DFT results

crystal & symmetry & system & functional & remark & result \\
\hline
Ga1 Ge1 Mn6 & P-6m2 & - & r2SCAN+rVV10 & - & formation energy from the elements -0.13 eV atom⁻¹ \\
Co2 Ge1 Si3 & Pn-3m & - & PBEsol & - & D(E) averaged from about 0.4 eV below to about 0.4 eV above E$_F$ 0.351 states/eV per atom \\
K1 La1 O6 Ti2 & Fm-3m & - & rSCAN & - & calculated E$_g$^dir 2.297 eV \\
GeHfO3 & Pm-3m & - & r2SCAN & - & volume 13.4 Å^3/atom \\
SiSbTe3 & P1 & - & PET-OMat-S (machine-learned potential) & doubtful: it includes the strain energy of another functional's geometry & energy measured from that of the Cm ordering with an unlike-pair fraction of 33% -0.887 meV/atom \\
TiCoCuAl & F-43m & - & r2SCAN & - & D(E) averaged from about 0.2 eV below to about 0.2 eV above E$_F$ 0.857 states/eV per atom; average band velocity magnitude at E$_F$ 2.584 10⁵ m/s; Hill-averaged shear modulus G$_H$ 72.66 GPa; E$_{Hill}$ 191.3 GPa; second-order elastic constant C$_{11}$ 228.8 GPa; second-order elastic constant C$_{12}$ 146.3 GPa \\
Pt2 Si2 Ti1 Zr1 & P-4m2 & - & N12 & - & hole effective mass (harmonic mean over directions) 0.636 mₑ; Hill-averaged shear modulus G$_H$ 70.20 GPa; E$_{Hill}$ 185.7 GPa; second-order elastic constant C$_{11}$ 281.7 GPa; second-order elastic constant C$_{12}$ 101.3 GPa \\
SrYAuSe3 & Cmcm & - & r2SCAN & - & hole effective mass (harmonic mean over directions) 0.423 mₑ \\
F3 K3 O3 Te1 & R3 & (0001) in-plane biaxial strain of -1.5% & HSE06 & - & volume 17.3 Å^3/atom \\
N8 Si1 Sn5 & R-3m & - & AM05 & - & volume 12.4 Å^3/atom \\
Eu1 Ni1 Si3 & I4mm & - & PBEsol & - & formation energy from the elements -0.70 eV atom⁻¹ \\
Ag1 La3 Mg3 Pt2 & P-62m & - & r2SCAN & - & volume 24.2 Å^3/atom \\
Ag1 In2 Ni1 Pd2 & P3m1 & (11-20) in-plane biaxial strain of -2% & r2SCAN & - & volume 15.9 Å^3/atom \\
Hf4 O4 S3 Te1 & Amm2 & - & r2SCAN+D3(BJ) & doubtful & effective mass of electrons 0.38 mₑ \\
Co1 Fe1 & C2/m & - & PBEsol & - & formation energy from the elements 0.09 eV atom⁻¹ \\
MgPt4Zn3 & I4/mmm & -1.2% biaxial strain in the (100) plane & SOGGA & - & D(E) averaged from about 0.2 eV below to about 0.2 eV above E$_F$ 0.218 states/eV per atom; strain energy per atom 3.443 meV/atom; ⟨σ$_∥$⟩ (tension positive) -3.241 GPa \\